compound  space group  system  theory  remark  substitutional energy [eV]
Ir3Pt  P4/mmm  Fe substituting for Pt, 1 in 8  optB88-vdW  doubtful: it includes the strain energy of another functional's geometry  -0.47